rhombohedral MoSc6O12 (R-3, No. 148) was studied in r2SCAN+SOC, where its valence-band spin-splitting energy equals 0.00 meV, its linear-in-k valence-band spin-splitting parameter equals 0.00 eV Å, its conduction band spin-splitting energy equals 0.00 meV and its conduction-band spin-splitting constant α equals 0.00 eV Å.
tetragonal LaAsS (I4/mmm, No. 139) was studied in DFT (r2SCAN), where its shortest As–As bond length equals 2.82 Å and its shortest La–S distance equals 2.92 Å.
Within r2SCAN+rVV10, tetragonal La5Sb2NSe (P4/mmm, No. 123) is found to have a volume-normalized absorption cross section of a small nanosphere in water (400–700 nm) of 15 μm²/μm³ and a volume-normalized absorption cross section of a small nanosphere in water (700–1350 nm) of 16 μm²/μm³.
Within r2SCAN+U, orthorhombic Pu2Na3F8 (Cmmm, No. 65) is found to have a formation energy of -3.5 eV atom⁻¹.
monoclinic TiLiF5 (C2/c, No. 15) was studied in DFT (r2SCAN), where its avg. Bader vol. (Li) equals 3.2 Å3, its avg. Bader vol. (Ti) equals 6.5 Å3 and its avg. Bader vol. (F) equals 16.2 Å3.
Within r2SCAN+rVV10, orthorhombic MnLaCsS3 (Cmcm, No. 63) is found to have a mean Bader effective charge Q_B of Cs of 0.82 e, a mean Bader effective charge Q_B of La of 1.90 e, a mean Bader effective charge Q_B of Mn of 1.13 e and a mean Bader effective charge Q_B of S of -1.28 e.
monoclinic Bi3In3Sr (P21/m, No. 11) was studied in r2SCAN+rVV10, where its g(E_F) equals 0.42 per eV per atom.
trigonal ZnSrAsO (P-3m1, No. 164) was studied in DFT (r2SCAN), where its avg. Bader vol. (Sr) equals 18.0 Å3, its avg. Bader vol. (Zn) equals 15.0 Å3, its avg. Bader vol. (As) equals 27.9 Å3 and its avg. Bader vol. (O) equals 17.7 Å3.